Simulation summary

GGA-PBEsol run on isolated Pt_ad on Ti(0001) (biaxial tension, ε = 1.5%) finished: shortest interatomic distance to Ti at the equilibrium adsorption site (lowest in energy) = 2.45 Å, height above the topmost atom of the clean surface at the most stable adsorption site = 1.71 Å, magnitude of the adatom's Hirshfeld magnetic moment (spin only) at the lowest-energy site = 0.00 μ_B